Simulation summary

Crystal; System; Functional; Remark; Result
dielectric stack of HfO₂ on nitrided SiO₂ on the (001) surface of silicon; "O atom (bonded to 2 Hf at 1.90 to 1.94 Å with an angle of 159°; 1.0 Å into the amorphous HfO2 from the SiO2/HfO2 interface nearest the channel's lower face) in a stack"; HSE06 ΔSCF; "atoms' shifts narrowly missed their lab check; one small model of the interface; includes this model's interface dipole"; ΔE_B(O 1s) relative to the average inside the amorphous SiO₂ on the upper channel face -1.62 eV
SiO₂/Si₃N₄ interface; "O atom (bonded to 2 Si at 1.67 to 1.68 Å and 1 Na at 2.56 Å; bonded to the added Na; 4.1 Å into the amorphous SiO2 from the interface) at interstitial Na (charge +1; 2.9 Å into the amorphous SiO2 from the interface) in a stack"; r²SCAN ΔSCF on HSE06 geometries; "atoms' shifts narrowly missed their lab check; one small model of the interface"; change in the same atom's O 1s binding energy on introducing the defect 1.05 eV
Si(110) with an overlayer of SiO₂; "O atom (bonded to 2 Si at 1.66 to 1.68 Å with an angle of 120°; 1.5 Å from the defect's centre; 0.3 Å into the Si from the interface) at a Si vacancy (charge 0; 1.0 Å into the Si from the interface) in a stack"; PBEsol ΔSCF on HSE06 geometries; "atoms' shifts narrowly missed their lab check; one small model of the interface; atoms move off their sites; includes this model's interface dipole"; "ΔBE(O 1s) vs. the interior mean of defect-free amorphous SiO₂ -0.89 eV; initial-state contribution to the O 1s core-level shift relative to the mean line position inside defect-free amorphous SiO₂ 0.26 eV; final-state contribution to the O 1s core-level shift relative to the mean line inside defect-free amorphous SiO₂ -1.15 eV"
amorphous In-Ga oxide (In:Ga = 1:2); O atom (neighbours Ga at 1.82 Å (which has 4 O), In at 2.13 Å (5 O), In at 2.15 Å (6 O)), defect-free, quenched sample 2; HSE06 ΔSCF on r²SCAN geometries; "not checked against measurements; a learned potential made the glass"; O 1s core-level binding energy shift relative to the O average in the defect-free film -0.17 eV
alpha-aluminum oxide; defect pair of a vacancy on the Al sublattice and a vacancy on the O sublattice, charge -1, atom: O with 3 Al at 1.74 to 1.84 Å, 2.0 Å from the defect; PBEsol ΔSCF on r²SCAN geometries; such values missed their lab check; O 1s core-level binding energy shift from the defect-free crystal -1.79 eV
rutile (titania); Zn at the Ti position, charge 0, atom: O with 1 O at 1.48 Å and 3 Ti at 2.08 to 2.22 Å, 4.3 Å from the defect; r²SCAN ΔSCF; such values missed their lab check; "O 1s core-level binding energy shift from the defect-free crystal 2.61 eV; O 1s BE shift due to initial-state effects, relative to the perfect lattice 2.29 eV; final-state contribution to the O 1s core-level shift relative to the perfect crystal 0.32 eV"
bilayer of a-HfO₂ on top of a-SiO₂; "O atom (bonded to 2 Si at 1.63 to 1.64 Å with an angle of 132°; 6.9 Å from the defect's centre; 6.0 Å into the amorphous SiO2 from the interface) at interstitial H (charge -1; 3.0 Å into the amorphous SiO2 from the interface) in a stack"; HSE06 ΔSCF; "atoms' shifts narrowly missed their lab check; one small model of the interface; includes a wider rearrangement of the stack"; change in the same atom's O 1s binding energy on introducing the defect -0.04 eV
amorphous In-Ga-Zn oxide (In:Ga:Zn = 2:1:1); "O atom (neighbours In at 2.08 Å (which has 5 O), In at 2.13 Å (6 O), In at 2.16 Å (5 O); 2.86 Å from the defect) at an O vacancy (charge 0; the missing O was bonded to 2 In and 2 Zn; nearest metals Zn at 1.6 Å, Zn at 1.9 Å, In at 2.1 Å, In at 2.5 Å and Ga at 3.4 Å)"; HSE06 ΔSCF on r²SCAN geometries; "not checked against measurements; a learned potential made the glass"; O 1s core-level binding energy shift relative to the O average in the defect-free film -0.19 eV